First-principles data

Formula & Space group & Method & Result \\
\hline
lanthanum nickel gallium boride LaNi$_{3}$GaB & P6/mmm & r2SCAN & electronic density of states at the Fermi level N(E$_{F}$) 0.62 per eV per atom \\
platinum germanide Pt$_{5}$Ge & C2/m & r2SCAN & electron occupation of the 5d subshell per platinum atom 9.0; occupied Pt 5d band center relative to the Fermi level -3.37 eV; electron occupation of the 4s subshell per germanium atom 1.5; occupied Ge 4s band center relative to the Fermi level -9.49 eV; electron occupation of the 4p subshell per germanium atom 2.6; occupied Ge 4p band center relative to the Fermi level -5.27 eV \\
I1 In1 O8 Sc2 & Cmmm & r2SCAN & In quadrupolar coupling constant C$_{Q}$ (absolute value) 381 MHz; highest-frequency In NQR line 59.1 MHz; main component V$_{zz}$ of the EFG tensor at I 1.74 ×10²¹ V/m²; EFG asymmetry parameter η at the I site 0.77; I quadrupolar coupling constant C$_{Q}$ (absolute value) 29.0 MHz; highest-frequency I NQR line 7.96 MHz \\
Ca-Y-Mg compound CaYMg$_{14}$ & P-6m2 & r2SCAN & plasma frequency ω$_{p}$ 3.80 eV; RMS Fermi velocity 5.42 ×10⁵ m/s; figure of merit ρ$_{0λ}$ 20.2 ×10⁻¹⁶ Ω m²; lowest Drude plasma frequency 3.04 eV; largest principal plasma frequency 4.13 eV; best-axis ρλ 17.7 ×10⁻¹⁶ Ω m² \\